According to r2SCAN on HSE06 geometries, an Al–N defect pair (Al$_\text{Ga}$–N$_\text{i}$) in wurtzite GaN (charge +2, spin 1/2, about C1 symmetry, nucleus: Al with 4 N at 1.84 to 1.91 Å, part of the defect, 1.91 Å from the atom with the most spin) (remark: the isotropic part lacks core polarization) has an isotropic ²⁷Al hyperfine coupling a of 6.75 MHz and an axial ²⁷Al hyperfine coupling b (A∥ = a + 2b) of 3.00 MHz. According to ωB97M-V/SMD//B3LYP-D4 with no outer waters, the aqueous conversion of [Ru(C3H10N2)(H2O)4]³⁺ (octahedral, doublet, ligand bound by 2 amine N) to [Ru(C3H11N2)(OH)(H2O)4]³⁺ (octahedral, doublet, ligand bound by 1 amine N, protonated at amine N) (balanced by liquid water; ligand, in any protonation state: 1,3-diaminopropane) (remark: not checked against measurements) has a standard Gibbs energy change at 25 °C of 33.1 kJ/mol. At the ωB97M-V/SMD//B3LYP-D4 level, the fourth transition state in the aqueous cleavage of the Si-Ge bond of Si(GeH3)2(OH)-GeH3 (a cluster model of SiGe) by water (3 further explicit waters, in pure water, associative path; at this point: H transfer) shows an intrinsic atomic orbital charge on the central Si of 1.11 e and an intrinsic atomic orbital charge on the leaving Ge of -0.18 e. At the r2SCAN-D4//ωB97X-D3(BJ) level, the gas-phase dissociation SiCpMe3 → SiMe3 + Cp (remark: not checked against measurements) shows a bond dissociation energy at 0 K of 2.96 eV.